Calculated properties

2H-MoS2 (P63/mmc), F on S's site next to Re on Mo's site, 2H polytype, at the measured lattice, charge 0
functional: r²SCAN
remark: such values missed their lab check, which had only other elements
ΔEB(S 2p) relative to the perfect crystal (initial state, mean of 2 atoms 4.0 Å from the defect centre): 0.03 eV
ΔEB(Mo 3d) relative to the perfect crystal (initial state, mean of 2 atoms 4.2 Å from the defect centre): -0.05 eV
ΔEB(S 2p) relative to the perfect crystal (initial state, mean of 2 atoms 4.4 Å from the defect centre): 0.10 eV

(10-10) surface of β-Si3N4 with NH2 and NH coverages of 4.5 and 4.5 nm⁻², C atom (bonded to 2 H, C and Zn; one of 2 alike) of intact adsorbed ZnEt2, coverage 0.76 per nm²
functional: r2SCAN+rVV10
d(C–H): 1.10 Å
carbon–carbon bond length: 1.53 Å
d(C–Zn): 1.98 Å
z − z(top heavy atom of the adsorbate-free surface): 1.0 Å

Si(100)-2×1 slab with the dangling bond of every dimer atom saturated by one H, reaction Si-H* + Si(NMe2)4 → Si-Si(NMe2)3* + HNMe2 (ligand exchange on a hydrogen-ended surface), 1.18 nm² cell
functional: HSE06-D3(BJ)//r2SCAN+rVV10 with a ωB97M-V cluster correction
remark: not checked against measurements; a higher saddle may lie on the way; the saddle covers only part of the step
ΔE‡ relative to the adsorbed reactants: 1.94 eV
TS energy relative to isolated reactants: 1.27 eV
reverse energy barrier from the product state before desorption: 1.60 eV
effective barrier with desorption included (largest climb from any state to a later one along the reaction path): 1.94 eV

polar orthorhombic (Pca21) ZrO2 with Be on 3.12% of the cation sites and compensating vacancies on 1.56% of the O sites, clamped to the polar phase's (111) plane at +2% biaxial strain, in its own lowest orientation, one quasi-random Zr31BeO63 cell
functional: r2SCAN+rVV10
remark: not checked against measurements
relative energy (polar Pca2_1 film = 0): -0.2 meV per formula unit

reaction Co(EtCp)2* → Co(EtCp)* + (EtCp)* on Si-terminated CoSi2(111) precovered with 4.7 I per nm², 1.49 nm² cell
functional: rev-vdW-DF2
remark: this method missed its lab check on clean surfaces' barriers; DFT didn't follow the whole path; the clean surface's value is doubtful
ΔEa,app (covered − clean), with gas-phase reference states: 0.60 eV

Mn on Ti sites of the (101) twin boundary in the C54 polymorph of TiSi2, 1.24 solute atoms per nm², with a the shortest axis and c the longest
functional: LDA + Landauer transport
remark: the same calculation in r2SCAN missed its lab check on pure metals' clean boundaries; what a magnetic solute adds depends strongly on the functional; the functionals differ on the solute's moment; may not be converged; its magnetic state is unsure
RA of the spin-up channel alone: 3.00 fΩ m²
spin-down specific resistance: 3.00 fΩ m²

amorphous phase of In-Ga-Zn-O with 2:3:1 cation stoichiometry, O atom (bonded to 1 In and 2 Ga; 3.48 Å from the defect) at an O vacancy (charge 0; the missing O was bonded to 2 In, 1 Ga and 1 Zn; nearest metals Zn at 1.4 Å, In at 1.8 Å, In at 2.3 Å, Ga at 2.7 Å and Ga at 3.8 Å)
functional: r²SCAN
remark: not checked against measurements; a learned potential made the glass; with the core hole its sign may differ
O 1s XPS binding energy shift (initial-state approximation) referenced to the mean of all O sites in the defect-free film: -0.18 eV
initial-state O 1s core-level binding energy shift relative to the same atom in the defect-free structure: -0.39 eV

CO2 on CO-precovered Ir(111) (7.8 CO/nm²), 1.03 nm² cell
functional: RPBE//rev-vdW-DF2
remark: the same calculation in rev-vdW-DF2 missed its lab check on clean surfaces
E_ads (negative if bound): 0.19 eV
change in adsorbate binding energy from the clean surface (positive = weakened, negative = strengthened): 0.09 eV

NiSi2 (Fm-3m), Mn atom occupying a Si lattice site (MnSi), rich limits set by the pure elements or spontaneous vacancies, ignoring other compounds
functional: r²SCAN
remark: not checked against measurements
solution energy of Mn under Ni-rich conditions, relative to bulk Mn: -0.88 eV
solution energy of Mn under Si-rich conditions, relative to bulk Mn: -0.71 eV

4H-SiC, S atom occupying a Si lattice site (SSi), 4H polytype, charge +2, C3v symmetry, local vibrational mode: the 2nd highest of 3, mostly of atoms other than the defect's S, 2-fold degenerate, in a phonon gap
functional: r²SCAN
remark: its lab check passed, but had no case like this
ω_harm: 683 cm-1
ω_harm (reduced displacement set for functional comparison): 686 cm-1
harmonic frequency with ³⁴S substituted for the defect's ³²S: 681 cm-1

single ruthenium adatom at the B-type step edge, with its triangular microfacet, on hafnium (0001)
functional: transition-state theory on PBEsol
remark: the same calculation in r2SCAN+rVV10 missed its lab check on barriers; the adatom is metastable, as it's lower once it enters or rearranges the surface; only a scale, as the barrier is under 3 kT
per-path rate constant for hopping along the foot of the step at 25 °C: 1.6e+11 s⁻¹
per-path rate constant for hopping along the foot of the step at 100 °C: 2.7e+11 s⁻¹
per-path rate constant for hopping along the foot of the step at 250 °C: 5.2e+11 s⁻¹
per-path rate constant for hopping along the foot of the step at 400 °C: 7.5e+11 s⁻¹

bare hexagonal La2O3(0001), O atom (bonded to C, and to La of the surface; accepting an H bond from O) of intact adsorbed acetylacetone (enol), coverage 0.83 per nm²
functional: PBEsol ΔSCF on r2SCAN+rVV10 geometries
remark: not checked against measurements; at best metastable, as a reacted form is lower; a little less sure, as it converged slowly
O 1s core-electron binding energy (CEBE) shift referenced to O attached to C in an isolated Hacac molecule: -1.83 eV

wurtzite AlN, Li–S complex (LiAl–SN), charge +2, spin 3/2, about C3v symmetry, nucleus: Al with 4 N at 1.85 to 1.94 Å and 1 Li at 2.58 Å, 1.94 Å from the atom with the most spin, mean of 3 alike
functional: PBEsol on HSE06 geometries
remark: the ground state is unsure; the isotropic part lacks core polarization
isotropic hyperfine parameter a for ²⁷Al: -6.51 MHz
²⁷Al anisotropic hyperfine constant b (A∥ = a + 2b): 0.69 MHz

a 2-atom Zn cluster on Cu(100), lowest flat-lying form
functional: r2SCAN+rVV10
closest Zn···Zn contact within the cluster: 2.59 Å
shortest distance to a surface Cu atom: 2.43 Å
net Bader charge of the cluster: 0.26 e
cluster-projected net spin moment, Hirshfeld scheme: 0.0 μ_B
cluster/support interaction energy with the isolated cluster kept at its adsorbed geometry (positive for attraction): 3.60 eV

wurtzite GaN (P63mc), Be on Ga's site next to Zn on Ga's site, charge -1, spin 1/2, about C1 symmetry, nucleus: Ga with 4 N at 1.93 to 1.96 Å, 1.96 Å from the atom with the most spin
functional: HSE
⁶⁹Ga quadrupole coupling constant: 6.32 MHz
asymmetry parameter of the electric-field-gradient (EFG) tensor: 0.83
net spin within the atom's Voronoi cell: -0.004 electrons
s-orbital spin population in the atom's PAW sphere: -0.005 electrons
PAW-sphere p spin population of the atom: -0.010 electrons
d-projected spin magnetization within the atom's PAW sphere: 0.009 electrons

gaseous SiF3(iPr-amd), name: (N,N'-diisopropylacetamidinato)trifluorosilane
functional: binary-encounter-Bethe (BEB) theory on G0W0 levels//ωB97X-D3(BJ)
remark: not checked against measurements
incident electron energy at maximum ionization cross section: 84 eV